DFT results

At the DFT-HSE06 level, GaAlInBP4 (Pm) shows a mixing enthalpy with respect to Amm2 GaAl2BP4 and Amm2 GaIn2BP4 of 13.47 meV atom⁻¹.